- TiSiO4 (space group No. 47): PBE0 calculated band gap 3.60 eV
- GaRh3CaGe (space group No. 187): r²SCAN density of states within about 0.4 eV of the Fermi level 0.453 states/eV per atom
- ZrWMoS6 (space group Cm): rVV10 formation energy -1.06 eV/atom
- ordered Hg0.5Zn0.5O (space group No. 166): HSE (remark: doubtful) hole mass (harmonic mean over directions) 1.196 m_e
- Sn2In7Ag3 (space group No. 156), neutral In-on-Sn antisite (next to 3 Ag, 3 In and 6 Sn), vs. pure elements, 36 atoms/cell: N12 (remark: doubtful: it includes the strain energy of another functional's geometry) formation energy 0.22 eV
- KAsF6 (space group C2/m), (010) surface, 11.5 Å film: GGA-PBEsol surface energy 0.06 J/m2
- Cr3N (space group No. 149), neutral vacancy on the Cr sublattice, simulation box of 24 atoms: r²SCAN mean outward shift of the defect site's first shell of neighbours -0.040 Å, largest shift of a host atom 0.189 Å
- WSe3O12 (space group No. 148): HSE (remark: doubtful: it includes the strain energy of another functional's geometry) energy of mixing from WO3 and SeO3 in the R-3c structure 1.216 meV/atom
- RuLiO3(001) slab (space group No. 62), 10.0 Å thick film: r²SCAN density of states within about 0.2 eV of the Fermi level 0.467 states/eV per atom
- V3Ca2O8 (space group No. 12): r²SCAN volume 12.0 Å³/atom
- AuKO2(100) slab (space group No. 63), 6.5 Å thick film: r²SCAN ionization potential 3.99 eV
- CuBa2LiP2 (space group No. 187), Li-site Cd, 1 in every 4 substituted: HSE (remark: doubtful: a missing or small moment may come from starting with too little spin, or none) calculated gap between filled and empty levels 0.000 eV, net spin moment of the cell 0.000 μB, largest spin moment on one atom 0.000 μB
- Sn3Rh2IrSc3(10-10) slab (space group No. 189), 19.2 Å thick film: rev-vdW-DF2 density of states within about 0.2 eV of the Fermi level 0.712 states/eV per atom
- AgHfSc(001) slab (space group No. 62), 18.1 Å thick film: HSE work function 3.77 eV
- NiVBaP2 (space group No. 119): HSE calculated band gap 0.00 eV
- CrNa2F4(010) slab (space group No. 14), 14.0 Å thick film: HSE electron affinity 1.04 eV
- Au5In3 (space group Cmcm), neutral H interstitial, 32-atom cell, Au-rich: HSE (remark: doubtful: it includes the strain energy of another functional's geometry) formation energy 0.67 eV
- AlV2N (space group No. 194), neutral vacancy on the vanadium sublattice, vs. pure elements, 32 atoms/cell: MS-B86bl (remark: doubtful: it includes the strain energy of another functional's geometry) formation energy 1.74 eV
- SnHfSSe3, atomically thin sheet: LAK electron affinity 5.21 eV
- Sc4Pd5Ag (space group P4/mmm): PET-OMat-S (machine-learned potential) lowest optical phonon at the zone centre (negative if imaginary) 48.69 cm⁻¹
- InSb3STe5 (space group Cm): HSE06+D3 volume 30.9 Å³/atom
- InSc4Y2N7 (space group No. 12), neutral Y-on-Sc antisite (site 2 of 2), simulation box of 42 atoms: r²SCAN mean outward shift of the defect site's first shell of neighbours 0.072 Å, largest shift of a host atom 0.081 Å
- PtCoSe4 (space group No. 10): optPBE-vdW calculated band gap 0.00 eV
- ordered Hf0.5Zr0.5S1.75Se0.25 (space group No. 8), atomically thin sheet, 1-layer-thick film: rev-vdW-DF2 ionization potential 6.30 eV